Task: estimate the HSE06 on r2SCAN geometries result for InSb (F-43m) with Ge replacing 6.25% of the Sb atoms (9.0×10²⁰ cm⁻³) (periodic array of neutral dopants, at the undoped r2SCAN+rVV10 lattice, no spin-orbit coupling) (remark: this method missed its lab check).
Answer: Burstein–Moss shift of the undoped host at the same hole concentration in the rigid-band approximation 0.608 eV, optical effective mass of the undoped host at the same hole concentration in the rigid-band approximation 0.393 m_0 and bare plasma frequency ωp of the pristine host under rigid-band p-type doping to the same carrier density 1.78 eV

Q: What does HSE06 on r2SCAN geometries give for ZnSe (F-43m) with Li on 6.25% of the Zn sites (1.4×10²¹ cm⁻³) (periodic array of neutral dopants, at the undoped r2SCAN lattice, no spin-orbit coupling) (remark: this method missed its lab check)?
A: The Burstein–Moss shift of the undoped host at the same hole concentration in the rigid-band approximation is 0.441 eV, the optical effective mass of the undoped host at the same hole concentration in the rigid-band approximation is 0.693 m_0 and the bare plasma frequency ωp of the pristine host under rigid-band p-type doping to the same carrier density is 1.65 eV.

Q: What does r²SCAN give for heavily calcium-doped InAs (F-43m, 1.1×10²¹ dopant atoms/cm³ on 6.25% of the indium sites) (periodic array of neutral dopants, at the undoped r2SCAN+rVV10 lattice, no spin-orbit coupling) (remark: the same calculation in HSE06 missed its lab check)?
A: The optical band gap widening is 0.748 eV, the m*h,opt is 0.661 m_0 and the unscreened plasma frequency is 1.52 eV.

Q: What does LAK on r2SCAN geometries give for S-doped GaAlAs2 (P-4m2, 1.4×10²¹ cm⁻³, 6.25% of As sites substituted) (ordered alloy, periodic array of neutral dopants, at the undoped r2SCAN lattice, no spin-orbit coupling) (remark: the same calculation in HSE06 missed its lab check; the sampled k-points may miss some valleys)?
A: The shift of the absorption edge to higher energy in the dopant-free host with the same number of extra electrons in jellium is 0.366 eV, the m*_opt (undoped host + jellium, same electron concentration) is 0.386 m_0 and the unscreened free-carrier plasma energy of the undoped crystal with as many electrons and a uniform neutralising background is 2.21 eV.